Formula; Symmetry; Functional; Result
Al₃O₃N; R3̄m, rhombohedral; r²SCAN; "effective mass of conduction electrons within the a–b plane 0.38 m_e; electron effective mass me* along the c direction 0.41 m_e"
hilgardite-type Ca₂B₅O₉Br; -; r²SCAN; E(VB) − E(VB−1) 0.00 eV
CrPaZrO6; P-31c; r2SCAN+U; μ_0M_s 0.31 T
Zr₃Fe₂Co; P4/mmm, tetragonal; r²SCAN; "minimum zirconium–iron bond distance d_min 2.75 Å; minimum zirconium–cobalt bond distance d_min 2.79 Å"
Ba2Ag4Ga3Sn; P-4m2; r²SCAN; E_form -0.3 eV atom⁻¹
GdMo₂Al₄; I4/mmm, tetragonal; r²SCAN; "absolute value of eQV_zz/h at the molybdenum nucleus 5.75 MHz; highest nuclear quadrupole resonance frequency of molybdenum 1.73 MHz; electric field gradient Vzz at Al -2.88 ×10²¹ V/m²; quadrupole asymmetry parameter for aluminum 0.30; absolute value of eQV_zz/h at the aluminum nucleus 10.2 MHz; highest nuclear quadrupole resonance frequency of aluminum 3.01 MHz"
Sc₃MoMn₈; P1, triclinic; r²SCAN; "shear modulus μ 63.4 GPa; Young's modulus 147 GPa; lateral contraction ratio ν 0.16; density ρ 5.79 g/cm^3; incompressibility K 71.8 GPa; AU 0.06"
C₃H₅N; Pnma, orthorhombic; r2SCAN+rVV10; calculated band gap 6.5 eV
AgMg₂InS₄; I4̄2m, tetragonal; r²SCAN; bulk elastic modulus 59 GPa
CoTi₂O₂(PO₄)₂; P2₁/c, monoclinic; r2SCAN+U; "electric field gradient Vzz at Co 9.00 ×10²¹ V/m²; quadrupole asymmetry parameter for cobalt 0.90; absolute value of eQV_zz/h at the cobalt nucleus 91.4 MHz; highest nuclear quadrupole resonance frequency of cobalt 17.9 MHz; electric field gradient Vzz at Ti -5.57 ×10²¹ V/m²; quadrupole asymmetry parameter for titanium 0.42"
Tl₂Sr₃Br₈; C2/m, monoclinic; r2SCAN+rVV10; "electric field gradient Vzz at Tl -3.53 ×10²¹ V/m²; quadrupole asymmetry parameter for thallium 0.48"
HfTiFe₂Ir₂Al₂; P4̄m2, tetragonal; r²SCAN; V/N 14 Å3/atom